Calculated properties

a-SiO2 with a surface OH coverage of 4.1 per nm², reaction O-H* + SiMe2(tBu)(NMe2) → O-SiMe2(tBu)* + HNMe2 (SiMe2(tBu)(NMe2) = (tert-butyl)(dimethylamino)dimethylsilane), 1.45 nm² supercell, gas pressure 10 Pa by transition-state theory on ωB97M-V//r2SCAN+rVV10 (remark: not checked against measurements; one patch of a glass that a learned potential made; the slab has a lower form) => log10 of the rate coefficient for desorption of the gaseous product in s⁻¹ at 250 °C 13.0